DFT results

With r²SCAN, we obtain for LiVN<sub>2</sub> (I-42d) a density of 3.17 g/cm³, an energy above competing phases of 20 meV/atom and a cohesive energy of 4.95 eV/atom.

Calculations on KBeF<sub>3</sub> (potassium trifluoroberyllate) (P2<sub>1</sub>2<sub>1</sub>2<sub>1</sub>) with r²SCAN yield a density of 2.40 g/cm³, an energy above competing phases of -3 meV/atom and a cohesive energy of 4.84 eV/atom.

Calculations on Ta<sub>5</sub>Nb<sub>6</sub>Re<sub>3</sub>Os<sub>4</sub> (Cmmm) with r²SCAN yield a density of 15.63 g/cm³ and a states at Fermi level of 0.50 per eV per atom.

Calculations on ScCu4Be (P63mc) with r²SCAN yield a density of 6.83 g/cm³, an energy above competing phases of 9 meV/atom, a cohesive energy of 4.10 eV/atom and a states at Fermi level of 0.44 per eV per atom.

With r²SCAN, we obtain for Hf<sub>3</sub>Ir<sub>2</sub>PdAl<sub>3</sub> (P-62m) a density of 11.99 g/cm³, a cohesive energy of 6.30 eV/atom and a states at Fermi level of 0.488 per eV per atom.

Calculations on CsZnSb (P6<sub>3</sub>/mmc) with r2SCAN+rVV10 yield a density of 4.97 g/cm³, an energy above competing phases of -80 meV/atom and a cohesive energy of 2.26 eV/atom.

With r²SCAN, we obtain for Ba2YInO5 (Ima2) a density of 5.74 g/cm³, an energy above competing phases of 9 meV/atom and a cohesive energy of 5.62 eV/atom.

With r²SCAN, we obtain for NiIr<sub>3</sub>AlSi<sub>3</sub> (R3) a density of 11.95 g/cm³, an energy above competing phases of 75 meV/atom, a cohesive energy of 6.14 eV/atom and a states at Fermi level of 0.07 per eV per atom.

Calculations on CaFeMo2O8 (P2) with r2SCAN+U yield a density of 4.78 g/cm³.

With r²SCAN, we obtain for SrAs<sub>2</sub>S<sub>4</sub> (P1) a density of 3.17 g/cm³, an energy above competing phases of 48 meV/atom and a cohesive energy of 3.55 eV/atom.

Calculations on ordered Mg<sub>0.5</sub>Zn<sub>0.5</sub>TeO<sub>3</sub> (R3) with GGA-PBE yield a density of 4.16 g/cm³, an energy above competing phases of 45 meV/atom and a cohesive energy of 4.05 eV/atom.

With r2SCAN+U, we obtain for CaCoO<sub>2</sub> (R-3m) a density of 4.74 g/cm³ and an energy above competing phases of 45 meV/atom.

With r²SCAN, we obtain for Ra<sub>2</sub>YGaTe<sub>5</sub> (P-1) a density of 6.06 g/cm³ and a cohesive energy of 3.87 eV/atom.

With r²SCAN, we obtain for VSb (vanadium antimonide) (Cmcm) a density of 6.82 g/cm³, a cohesive energy of 3.88 eV/atom and a states at Fermi level of 0.18 per eV per atom.

Calculations on Pu<sub>2</sub>Tc<sub>3</sub>Ru<sub>3</sub>B<sub>4</sub> (P6/mmm) with GGA-PBE yield a density of 11.67 g/cm³, an energy above competing phases of 62 meV/atom, a cohesive energy of 6.36 eV/atom and a states at Fermi level of 1.16 per eV per atom.

Calculations on FeCr<sub>2</sub>Se<sub>5</sub> (Cmcm) with GGA-PBEsol yield a density of 6.09 g/cm³ and a states at Fermi level of 0.37 per eV per atom.